DFT results

- alpha-quartz GeO2 (P3121), Al on Ge's site next to Hf on Ge's site, charge 0, spin 1/2, about C1 symmetry, nucleus: Ge with 4 O at 1.73 to 1.75 Å, 3.62 Å from the atom with the most spin: PBEsol on HSE06 geometries (remark: HSE06, which gave the structure, may spread the hole too far; the isotropic part lacks core polarization) a_iso(⁷³Ge) 7.90 MHz, b(⁷³Ge) (hyperfine tensor with A∥ = a + 2b) -0.07 MHz